Calculations on the copper zinc plutonium oxide CuZnPu₂O₈ (Cmmm) with r²SCAN+U yield a Pu 5f orbital occupancy per atom of 4.7, an occupied Pu 5f band centre relative to the VBM of -1.96 eV, an O 2p orbital occupancy per atom of 4.6 and an occupied O 2p band centre relative to the VBM of -2.91 eV. Calculations on intermetallic La₂RuAl₃ (P6₃/mmc) with r²SCAN yield a La 5d orbital occupancy per atom of 2.3, an occupied La 5d band centre relative to E_F of -2.23 eV, a La 4f orbital occupancy per atom of 0.2, an occupied La 4f band centre relative to E_F of -1.36 eV, a Ru 4d orbital occupancy per atom of 7.4 and an occupied Ru 4d band centre relative to E_F of -1.89 eV. With r²SCAN, we obtain for intermetallic UNiGa₅ (P4/mmm) a ⟨V_Bader⟩(U) of 20.4 Å³, a ⟨V_Bader⟩(Ni) of 14.1 Å³ and a ⟨V_Bader⟩(Ga) of 17.3 Å³. Calculations on the strontium iron iridium arsenide SrFeIrAs₂ (I4̄m2) with r²SCAN yield an average net Bader charge per Sr atom of 1.43 e, an average net Bader charge per Fe atom of 0.63 e, an average net Bader charge per Ir atom of -0.73 e and an average net Bader charge per As atom of -0.67 e. Calculations on intermetallic Ta₂W₄Mo (R3̄m) with r²SCAN yield a density of electronic states at ε_F of 0.37 per eV per atom. With r²SCAN, we obtain for TiRuP (P-62m) an interband ε_2 at 3 eV of 19 and an interband ε_2 at 5 eV of 8.8. With r²SCAN+rVV10, we obtain for Rb₄InSbBr₁₂ (P4/mmm) a calculated band gap with SOC of 0.36 eV. With r²SCAN, we obtain for intermetallic AgAu₄ (Immm) an unscreened Drude plasma energy of 8.34 eV, a minimum unscreened plasma energy over polarizations of 8.00 eV, a LSPR quality factor −ε′/ε″ (λ = 633 nm) of 6.8, a solar absorptivity of the opaque material of 19 %, a visible light transmittance of a 10 nm film of 63 % and a hyperbolic bandwidth of 0.00 eV. With r²SCAN+U, we obtain for the tungsten molybdenum oxide W₄MoO₁₂ (P1) a mean atomic volume of 12.5 A^3/atom. With r²SCAN+rVV10, we obtain for CaCl2-type CaBr₂ a pressure derivative of the band gap of -74.3 meV/GPa, a calculated dE_g/d ln V of 1.90 eV, a calculated direct-gap volume deformation potential a_V of 1.90 eV and a bulk modulus of elasticity of 25.5 GPa. With r²SCAN+U, we obtain for Fe9Ti7O24 (P1) a ΔE_hull of 15 meV per atom and a mass density of 4.81 g/cm^3. Calculations on the chromium iridium aluminum boride Cr₂IrAl₂B₂ (Cmmm) with r²SCAN yield an unscreened Drude plasma energy of 3.69 eV, a minimum unscreened plasma energy over polarizations of 1.58 eV, a lowest-energy plasmon of 23.50 eV, a solar absorptivity of the opaque material of 50 %, a visible light transmittance of a 10 nm film of 24 % and a hyperbolic bandwidth of 0.39 eV. Calculations on intermetallic BaRh₂Bi₂ (P2₁/m) with r²SCAN+rVV10 yield a V_zz(Ba) of -2.26 ×10²¹ V/m², a η of the EFG at Ba of 0.68, an absolute value of the nuclear quadrupole coupling constant of barium of 12.9 MHz and a position of the highest-frequency peak in the barium NQR spectrum of 6.92 MHz. Calculations on WMnIr6 (P4/mmm) with r²SCAN yield an interband ε_2 at 0.5 eV of 85, an interband ε_2 at 0.75 eV of 57, an interband ε_2 at 1 eV of 41, an interband ε_2 at 1.25 eV of 43, an interband ε_2 at 1.5 eV of 37 and an interband ε_2 at 2 eV of 46. Calculations on Ta7Mo5 (Cmmm) with r²SCAN yield an unscreened Drude plasma energy of 6.67 eV, a minimum unscreened plasma energy over polarizations of 5.59 eV, a lowest-energy plasmon of 14.78 eV, a LSPR quality factor −ε′/ε″ (λ = 633 nm) of 0.04, a solar absorptivity of the opaque material of 35 % and a visible light transmittance of a 10 nm film of 20 %. With r²SCAN+rVV10, we obtain for Ra₂SnTe₂S₂ (P2₁/m) a nearest-neighbour bond length d(Sn–S) of 2.41 Å, a nearest-neighbour bond length d(Sn–Te) of 2.72 Å and a nearest-neighbour bond length d(Ra–S) of 3.28 Å. Calculations on intermetallic CoPt₂ (Immm) with r²SCAN yield an interband ε_2 at 3 eV of 14 and an interband ε_2 at 5 eV of 5.6. Calculations on the strontium silver fluoride Sr₄AgF₁₀ (R3̄m) with HSE yield a calculated VBM–CBM gap of 1.93 eV. Calculations on the platinum gallium germanide Pt₈Ga₃Ge (Pm) with r²SCAN yield a nearest-neighbour bond length d(Pt–Ge) of 2.49 Å and a nearest-neighbour bond length d(Pt–Ga) of 2.52 Å. With r²SCAN, we obtain for the lithium silver antimonide Li₂AgSb (F4̄3m) a ΔE(VB1–VB2) of 0.00 eV. With r²SCAN+rVV10, we obtain for the potassium sodium gallium bromide K₂Na₃GaBr₆ (C2/m) a K 3p orbital occupancy per atom of 6.0, an occupied K 3p band centre relative to the VBM of -12.61 eV, a Ga 4s orbital occupancy per atom of 1.9, an occupied Ga 4s band centre relative to the VBM of -2.95 eV, a Ga 4p orbital occupancy per atom of 0.9 and a Br 4p orbital occupancy per atom of 5.7. Calculations on intermetallic HfPtZn₂ (F4̄3m) with r²SCAN yield a CIELAB lightness L* of 73, an a* of 9, a CIE b* of 6 and a metric chroma C*_ab of 10. With r²SCAN, we obtain for intermetallic TmAuAl (Pnma) a stiffness matrix element C11 of 171 GPa, a stiffness matrix element C12 of 72.5 GPa, a stiffness matrix element C13 of 69.7 GPa, a stiffness matrix element C22 of 178 GPa, a stiffness matrix element C23 of 89.8 GPa and a stiffness matrix element C33 of 169 GPa. With r²SCAN, we obtain for ordered Ba₀.₁₂₅Sr₀.₃₇₅Ca₀.₅ (Immm) a Ba 5p orbital occupancy per atom of 6.0 and an occupied Ba 5p band centre relative to E_F of -14.58 eV. Calculations on ordered KIn₀.₅Ga₀.₅Br₂ (P2/m) with r²SCAN+rVV10 yield a ⟨V_Bader⟩(K) of 21.7 Å³, a ⟨V_Bader⟩(In) of 31.4 Å³, a ⟨V_Bader⟩(Ga) of 25.9 Å³ and a ⟨V_Bader⟩(Br) of 43.0 Å³. With r²SCAN, we obtain for RaAg₂SiS₄ (I222) a calculated minimum direct band gap with spin-orbit coupling of 1.85 eV. With r²SCAN, we obtain for intermetallic YRuIrGa₂ (I4̄m2) an unscreened Drude plasma energy of 2.40 eV, a minimum unscreened plasma energy over polarizations of 1.94 eV, a lowest-energy plasmon of 15.96 eV, a solar absorptivity of the opaque material of 45 %, a visible light transmittance of a 10 nm film of 28 % and a hyperbolic bandwidth of 0.00 eV. With HSE, we obtain for LaBiO2S (P3m1) a calculated minimum direct band gap of 3.90 eV, a calculated band gap with SOC of 2.68 eV and a calculated minimum direct band gap with spin-orbit coupling of 3.11 eV. Calculations on intermetallic Ag₂Ga₃ (C2/c) with r²SCAN yield a ρλ along the worst axis of 15.6 ×10⁻¹⁶ Ω m². Calculations on Sr₂AcSbO₆ (P2₁/c) with r²SCAN yield an electron effective mass along the b axis of 0.40 m_0, an electron effective mass at 2° from the a axis of 0.41 m_0 and an electron effective mass at 2° from the normal to the ab plane of 0.42 m_0. With r²SCAN, we obtain for intermetallic Zr₆MoRh₅ (Cmmm) an average net Bader charge per Zr atom of 1.50 e, an average net Bader charge per Mo atom of -1.06 e and an average net Bader charge per Rh atom of -1.59 e. With r²SCAN, we obtain for MnNi₇As₂Te₂ (I4/mmm) a magnetization of 0.27 T and a spin polarisation at the Fermi level of 27 %.